{"formula": "Y2NiIn", "case": "(110) film, about 7 Å thick (on the ordered crystal's own axes), with Al for the outermost In", "xc": "DFT (PBEsol)", "workfunction [eV]": 3.35}
{"formula": "(0001)-oriented Zn2Pt3 surface", "sg": "R-3m", "case": "10.6 Å thick layer", "xc": "DFT (r2SCAN)", "specific surface energy [J m⁻²]": 1.13}